Simulation summary

r2SCAN+rVV10 run on an SnS-type monolayer of SnSiSe2 (Si and Se above, Sn and Se below), relaxed from a polar start (remark: not checked against measurements; another form is lower than the polar one) finished: length of the shortest Sn–Se bond at the 5-coordinated Sn site = 2.72 Å, maximum Sn–Se bond length for Sn with coordination number 5 = 3.49 Å, length of the shortest Si–Se bond at the 3-coordinated Si site = 2.44 Å, maximum Si–Se bond length for Si with coordination number 3 = 2.51 Å